α-cristobalite SiO₂(101) at a hydroxyl coverage of 4.9 nm⁻² (one OH per silanol Si), reaction O-SnBr3* + H2O → O-SnBr2(OH)* + HBr (co-reactant's ligand exchange; following O-H* + SnBr4 → O-SnBr3* + HBr; the grafted Sn is bonded to one O of the surface), 1.63 nm² cell
functional: r2SCAN+rVV10
remark: charges from the smooth valence density
Bader charge of the reacting Sn atom at the transition state: 2.09 e
Bader charge of the reacting Br atom at the transition state: -0.62 e

bare rutile SnO2(110), ligand transfer O* + PCl3 → O-PCl2* + Cl*, which hands Cl to a top Sn atom (originally bonded to 5 O), 1.29 nm² cell
functional: r2SCAN+rVV10
remark: sensitive to the slab's thickness
Bader charge of the reacting Sn atom at the transition state: 2.54 e
Bader charge of the reacting O atom at the transition state: -1.21 e
Bader charge of the reacting P atom at the transition state: 1.48 e
Bader charge of the reacting Cl atom at the transition state: -0.47 e